Computed values

| formula | space group | case | theory | remark | result |
|---|---|---|---|---|---|
| ordered Ba0.5Ca0.5FCl | P4mm | F-site O, 1/8 substitution | BLYP | - | net spin magnetic moment per cell 0.998 Bohr magnetons; maximum spin magnetic moment on a single atom 0.576 Bohr magnetons |
| ZrSnS4 | P3m1 | Sn-site In, 1/4 substitution | LDA | doubtful: the moment doesn't fit the electron count, so bands are partly filled on this k-mesh | net spin magnetic moment per cell 0.562 Bohr magnetons; maximum spin magnetic moment on a single atom 0.058 Bohr magnetons |
| ordered Sc0.5Al0.5N | R3m | neutral Sc vacancy defect, periodic cell with 28 atoms | PBE | - | net spin magnetic moment per cell 3.001 Bohr magnetons; maximum spin magnetic moment on a single atom 0.507 Bohr magnetons |
| W2S3Se | P3m1 | N substituting for S (site 2 of 3), 1 in 12 | LDA | doubtful | net spin magnetic moment per cell 0.002 Bohr magnetons; maximum spin magnetic moment on a single atom 0.000 Bohr magnetons |
| α-cristobalite SiO2 | P41212 | Si-site Ga, 25% Ga doping | PBEsol | doubtful | net spin magnetic moment per cell 0.001 Bohr magnetons; maximum spin magnetic moment on a single atom 0.001 Bohr magnetons |
| GeSe | - | Ge-site Sb in a sheet, 1/16 substitution | PBEsol | doubtful | net spin magnetic moment per cell 0.482 Bohr magnetons; maximum spin magnetic moment on a single atom 0.069 Bohr magnetons |
| α-Si3N4 | - | neutral N vacancy defect (site 1 of 4), periodic cell with 28 atoms | LDA | - | net spin magnetic moment per cell 1 Bohr magnetons; maximum spin magnetic moment on a single atom 0.467 Bohr magnetons |
| ordered AlP0.375As0.625 | R3m | neutral Al vacancy defect (site 8 of 8), periodic cell with 48 atoms | PBE+D3(BJ) | doubtful: the moment doesn't fit the electron count, so bands are partly filled on this k-mesh | net spin magnetic moment per cell 1.211 Bohr magnetons; maximum spin magnetic moment on a single atom 0.105 Bohr magnetons |
| AlBN2 | Pmc21 | Si substituting for B, 1 in 16 | PBEsol | - | net spin magnetic moment per cell 1 Bohr magnetons; maximum spin magnetic moment on a single atom 0.072 Bohr magnetons |
| ScInAl2O6 | R3 | neutral In vacancy defect, periodic cell with 40 atoms | LAK | - | net spin magnetic moment per cell 3 Bohr magnetons; maximum spin magnetic moment on a single atom 0.536 Bohr magnetons |
| ThHf2O6 | P-31m | O-site N, 2.78% N doping | PBEsol | - | net spin magnetic moment per cell 1 Bohr magnetons; maximum spin magnetic moment on a single atom 0.593 Bohr magnetons |
| ordered Ba0.5Sr0.5O | C2/m | neutral O vacancy defect, 36-atom supercell under -3.6% (11-20) biaxial strain ({110} of the parent cubic lattice) | PBEsol | doubtful: the moment doesn't fit the electron count, so bands are partly filled on this k-mesh | net spin magnetic moment per cell 1.111 Bohr magnetons; maximum spin magnetic moment on a single atom 0.037 Bohr magnetons |
| Sr2MnO4 | I4/mmm | neutral O self-interstitial, periodic cell with 28 atoms | TPSS | - | net spin magnetic moment per cell 0.001 Bohr magnetons; maximum spin magnetic moment on a single atom 2.519 Bohr magnetons |
| SnC | P63mc | neutral Sn vacancy defect (site 2 of 2), periodic cell with 32 atoms | revPBE+D3(BJ) | doubtful | net spin magnetic moment per cell 0.013 Bohr magnetons |
| WSeTe | P-6m2 | W-site Ta (next to 6 Te), 25% Ta doping | LDA | doubtful: the moment doesn't fit the electron count, so bands are partly filled on this k-mesh | net spin magnetic moment per cell 0.669 Bohr magnetons; maximum spin magnetic moment on a single atom 0.220 Bohr magnetons |
| Bi2InSbS2Te4 | - | Bi-site Mg (site 2 of 2) in a sheet, 1/4 substitution | PBE | doubtful | net spin magnetic moment per cell 0.059 Bohr magnetons; maximum spin magnetic moment on a single atom 0.004 Bohr magnetons |
| Cu2ScGaO4 | P-3m1 | neutral Sc vacancy defect, periodic cell with 32 atoms | PBE | - | net spin magnetic moment per cell 3 Bohr magnetons; maximum spin magnetic moment on a single atom 0.214 Bohr magnetons |
| Cs6AuCuO2 | P-6m2 | neutral O vacancy defect, periodic cell with 30 atoms | PBEsol | doubtful | net spin magnetic moment per cell 0.243 Bohr magnetons; maximum spin magnetic moment on a single atom 0.003 Bohr magnetons |
| Al4SnO8 | C2/m | neutral Al vacancy (4-fold site), 39-atom cell | PBE+D3 | - | net spin magnetic moment per cell 2.999 Bohr magnetons; maximum spin magnetic moment on a single atom 0.445 Bohr magnetons |
| K3P | P63/mmc | neutral P vacancy, 24-atom cell | SCAN | doubtful | net spin magnetic moment per cell 1 Bohr magnetons |
| Ba3In2O5F2 | I4/mmm | In-site Pb, 1/4 substitution | r2SCAN | doubtful | net spin magnetic moment per cell 0.375 Bohr magnetons; maximum spin magnetic moment on a single atom 0.048 Bohr magnetons |
| WMoS2Te2 | P3m1 | Fe substituting for W, 1 in 4 | vdW-DF-cx | - | net spin magnetic moment per cell 2.068 Bohr magnetons; maximum spin magnetic moment on a single atom 1.929 Bohr magnetons |
| ordered SrZr0.5Ti0.5O3 | I4/m | Zr-site Ta, 1/4 substitution | optB88-vdW | doubtful | net spin magnetic moment per cell 0.253 Bohr magnetons; maximum spin magnetic moment on a single atom 0.041 Bohr magnetons |
| InAlO3 | P63/mmc | neutral In interstitial, 30-atom cell | PBEsol | - | net spin magnetic moment per cell 0.938 Bohr magnetons; maximum spin magnetic moment on a single atom 0.088 Bohr magnetons |